Simulation summary

MFM capacitor of tetragonal (P4mm) KNbO₃ (001) with its TiN(001) top and bottom electrodes shorted, 16 cation planes thick, ending in NbO2 below and KO above, rock-salt TiN strained to fit the film, started as one domain, polarized toward the top interface, polarity named as it started, planes counted from the interface that the polarization points away from by r2SCAN+rVV10 (remark: not checked against measurements; the electrode is strained by up to 6.0%; the film split into two opposed domains, so its polarization and field are only means) → DOS at the Fermi level in cation layer 13 0.55 per eV per cation, DOS at the Fermi level in cation layer 14 0.0063 per eV per cation, DOS at the Fermi level in cation layer 15 0.54 per eV per cation, DOS at the Fermi level in cation layer 16 0.033 per eV per cation